Computed values

[DFT-r2SCAN] (110)-oriented Ag4Sc surface [I4/m], film 4.6 angstroms in thickness: avg. NN distance rNN = 2.865 Å, slab thickness d between the centres of the outermost atoms = 3.570 Å, shortest nearest-neighbor distance = 2.858 Å
[vdW-DF-cx] NiPt4Ti5Ge5 [Cm], neutral Ge vacancy (site 2 of 5), cell size N_atoms = 45 (remark: doubtful: the moment doesn't fit the electron count, so bands are partly filled on this k-mesh): total magnetization of the cell = 0.876 μ_B, largest local spin magnetic moment μ_spin = 0.124 μ_B
[DFT-r2SCAN] Zn2MgSSe2 [Imm2], substitutional As on the Se site (next to 4 Zn), 1-in-10 replacement: total magnetization of the cell = 1 μ_B, largest local spin magnetic moment μ_spin = 0.278 μ_B
[HSEsol] AlCuZr [P-62m]: theoretical band gap Eg = 0.00 eV
[PBEsol+DMFT] AlAuTi [Cmcm]: maximum PM-phase persistent d-shell moment = 0.436 μ_B, largest instantaneous d-shell moment m_inst = 1.709 μ_B, quasiparticle mass enhancement = 1.347
[r2SCAN+D3(BJ)] (101)-oriented PtRh4Ti5 surface [P4/mmm], film 11.4 angstroms in thickness (remark: doubtful: it includes the strain energy of another functional's geometry): surface energy = 2.73 J/m2
[PET-OMat-S (machine-learned potential)] CaPd2Sb [Pnma], (100) surface, 11.3 Å film: surface energy = 0.91 J/m2
[HSEsol] (100)-oriented AlAg surface [C2/m], film 4.1 angstroms in thickness (remark: doubtful): electronic DOS in a window of about ±0.2 eV centered on the Fermi energy = 0.374 states/eV per atom
[DFT-r2SCAN] Ga5Cu [I4/mcm], neutral Ga vacancy (10-fold site), cell size N_atoms = 24 (remark: doubtful): electronic DOS in a window of about ±0.4 eV centered on the Fermi energy = 0.254 states/eV per atom
[DFT-r2SCAN] VScF6 [Fm-3m], neutral F vacancy, 32-site supercell, all Δμ = 0 relative to the elemental phases (remark: doubtful: the run may have ended in a false, metastable or unconverged electronic or spin state): defect formation energy = 4.48 eV
[DFT-HSE06] Al3Pt5 [Pbam], substitutional Ir on the Pt site (next to 5 Al and 7 Pt), 1-in-20 replacement (remark: doubtful: it includes the strain energy of another functional's geometry): energy of substitution = 0.38 eV
[DFT-PBEsol] perovskite CuRbF3 [I4/mcm]: K0 = 41 GPa
[DFT-r2SCAN] Cu2CoRu [P4/mmm], substitutional Mn on the Ru site, 1-in-9 replacement: unit-cell parameter a = 2.510 Å, unit-cell edge length c = 7.669 Å, average of the 12 shortest interatomic distances from the doping site = 2.612 Å, relative variation of the volume per atom = -0.557 %
[DFT (LDA)] UAsS [P4/nmm], (100) surface, 3.8 Å film: electronic DOS in a window of about ±0.2 eV centered on the Fermi energy = 2.209 states/eV per atom, DOS spin polarization near EF = 95.95 %, largest local spin magnetic moment μ_spin = 1.029 μ_B
[AM05] Al3P2Sb [Imm2], neutral Al vacancy (next to 2 P and 2 Sb), 54-site supercell, all Δμ = 0 relative to the elemental phases (remark: doubtful: it includes the strain energy of another functional's geometry): defect formation energy = 2.57 eV
[DFT-r2SCAN] ordered In2BiSe0.25S0.75 [C222]: average volume per atom = 27.0 Å³/atom